First-principles data

PBE run on CsCl-type WTa finished: longitudinal speed of sound in a polycrystal = 4.393 km/s, transverse speed of sound in a polycrystal = 2.008 km/s, elastic Debye temperature = 261.8 K